GeMn5(2-11) surface (P-1, triclinic)
functional: DFT-r2SCAN
work function: 4.01 eV